Computed values

When Hf(MeCp)2Me(OMe) adsorbed on Ru(0001), with a quarter layer of O in hcp hollows (2×2) (coverage 0.57 per nm², intact) is calculated with vdW-DF2 (remark: at best metastable, as a reacted form is lower in r2SCAN+rVV10), the shortest adsorbate–surface Hf–O distance is 2.31 Å.

We ran rev-vdW-DF2 on adsorbed CH3CO2H on the bare (100) facet of TiN (intact molecule, surface coverage 0.86 nm^-2) and found that its shortest adsorbate–surface O–Ti distance is 2.19 Å.

When a substitutional B atom in diamond cubic Si (q = -1, defect density 1×10²⁰ cm⁻³, without phonon-carrier scattering) is calculated with HSE06 (partly with r²SCAN force constants) + T-matrix and Boltzmann transport (remark: the same calculation in r2SCAN missed its lab check on dopants that give free carriers), the k$_L$ (T = 300 K, boundary scattering length 20 nm) is 15.3 W/(m·K), the k$_L$ (T = 300 K, boundary scattering length 100 nm) is 34.2 W/(m·K) and the k$_L$ (T = 300 K, boundary scattering length 1000 nm) is 67.8 W/(m·K).

We ran HSE06-D3(BJ)//r²SCAN+rVV10 on the reaction [C4H12NSi]* + Ru(chd)(CO)3 → [C4H12NSi]Ru(chd)(CO)2* + CO (Ru(chd)(CO)3 = tricarbonyl(1,3-cyclohexadiene)ruthenium) at a full inhibitor layer of bis(dimethylamino)dimethylsilane (bound by SiMe2(NMe2)2 + H* → SiC4H12N* + C2H7N; 0.7 per nm²) on methylated a-SiO$_2$ slab modeling SiOCH, bearing 2.8 Si-CH$_3$ groups and 1.4 OH groups per nm² (in-plane cell area 1.45 nm²) (remark: not checked against measurements; one patch of a glass that a learned potential made; the slab may have a lower form) and found that its ΔE, separated reactants → adsorbed products is 0.61 eV and its reaction energy including product desorption, relative to the separated reactants is 0.75 eV.

We ran DFT (r2SCAN) on an excess Li atom in non-crystalline In$_2$O$_3$ (net charge +1, Fermi energy at midgap, cell average over ground-state sites) (remark: not checked against measurements; a learned potential made the glass) and found that its formation energy with μ_Li = E(bulk Li) is -3.46 eV and its dissolution energy with respect to a free Li atom is -5.03 eV.

When the isolated neutral Ca–Fe diatomic system (lowest electronic state found, relative to the separated-atom limit) is calculated with scalar-relativistic Hartree-Fock (remark: not checked against measurements), the V(r = 1.8 Å) is 6.331 eV, the V(r = 2 Å) is 4.309 eV and the V(r = 2.2 Å) is 2.847 eV.

We ran DFT (r2SCAN) on an O atom (bonded to 1 In and 2 Ga; 3.66 Å from the defect) at interstitial H (charge -1; as a hydroxyl; nearest metals Ga at 2.4 Å, In at 2.5 Å, In at 2.6 Å, In at 2.8 Å and Ga at 3.0 Å) in amorphous InGaZnO$_4$ with a low mass density of 4.75 g cm⁻³ (remark: such values missed their lab check; a learned potential made the glass; it may ionize in a larger cell; metals trap two of the electrons, and in HSE06 such forms are almost never as stable as charge +1) and found that its ¹⁷O NMR quadrupolar coupling parameter C_Q is 5.23 MHz and its asymmetry η$_Q$ of the quadrupole coupling tensor is 0.62.

When the aqueous conversion of [YF2(H2O)6]⁺ (square antiprismatic, singlet) to [YF2(H2O)7]⁺ (tricapped trigonal prismatic, singlet) (liquid water as the balancing species) is calculated with ωB97M-V/SMD//B3LYP-D4 with 12 explicit outer waters and a learned potential's vibrations (remark: not checked against measurements; unsure by about 10 kJ/mol), the ΔG⦵ at 25 °C is 16.0 kJ mol⁻¹.